| crystal | case | method | remark | result |
|---|---|---|---|---|
| Ge (germanium) | V_Ge–O_i pair, global-minimum configuration found for each charge state | DD-r2SCAN | - | lowest principal value of the elastic dipole (positive if it expands the crystal) (charge -2, Fermi level at the valence band top) -13.9 eV; middle principal value of the elastic dipole (positive if it expands the crystal) (charge -2, Fermi level at the valence band top) 0.9 eV; highest principal value of the elastic dipole (positive if it expands the crystal) (charge -2, Fermi level at the valence band top) 2.3 eV |
| OH-terminated amorphous HfO2 (6.7 OH nm⁻²) | (cyclopentadienyl)tris(dimethylamido)hafnium adsorbed on a full inhibitor layer of pyrrole (bound by pyrrole + OH* → C4H4N* + H2O; 3.3 per nm²), less one molecule per cell,, 1.19 nm² surface unit cell | r2SCAN+rVV10 | not checked against measurements; one patch of a glass that a learned potential made | molecular adsorption energy (negative if bound) -1.38 eV |
| surface reaction Rh(CH2CHCH2)2* + O* ⟶ Rh(CH2CHCH2)* + CH2CHCH2O* on the Rh(111) slab | - | harmonic transition-state theory on rev-vdW-DF2 | this method missed its lab check on barriers; only an estimate, as no saddle converged | log10 of the forward rate constant in s⁻¹ (200 °C, per site at unit coverages) -1.9; log10 of the forward rate constant in s⁻¹ (300 °C, per site at unit coverages) 0.7; log10 of the forward rate constant in s⁻¹ (400 °C, per site at unit coverages) 2.5; log10 of the backward rate constant in s⁻¹ (300 °C, per site at unit coverages) 5.7 |
| hcp Ru(0001) under a graphene monolayer | 101 Å² surface cell | r2SCAN | not checked against measurements | fraction of reflected electrons that keep their in-plane wavevector 0.74; fraction of electrons reflected into another band 0.25 |